Computed values

Compound, Symmetry, Theory, Bulk modulus K [GPa]
Hf2ZrC2N, "P3m1, No. 156", PBEsol, 255
K2HF, "R-3m, No. 166", SevenNet-0 (machine-learned potential), 28
ZrAuIn, "P63mc, No. 186", PBEsol, 113
ordered Ag5ZnAs0.5P0.5, "I4/mmm, No. 139", PBEsol, 99
ordered In0.6Ga0.4Te, "C2/m, No. 12", PBEsol, 49
CaIn2PbBr6, "R3, No. 146", PBEsol, 21
ordered Cd1.5Hg0.5GeTe4, "C2, No. 5", PET-MAD-S 1.6 (machine-learned potential), 25
Ta4NbFe, C2/m, PET-OMat-S (machine-learned potential), 190
Ti2TaZn6, "P6/mmm, No. 191", PBEsol, 134
ordered Zr0.25Ti0.75Se2, "R-3m, No. 166", rVV10, 34
PdAu3In, "Cmcm, No. 63", PBEsol, 157
HfAgAu7, Fmm2, MACE-MPA-0 (machine-learned potential), 121
CsK2CdF5, Immm, PBEsol, 37
Y8C4Bi, "C2/m, No. 12", PBEsol, 72
WTiO4, "P21, No. 4", MACE-MPA-0 (machine-learned potential), 164
Mg3CdGe2, Pn-3m, PET-OMat-S (machine-learned potential), 44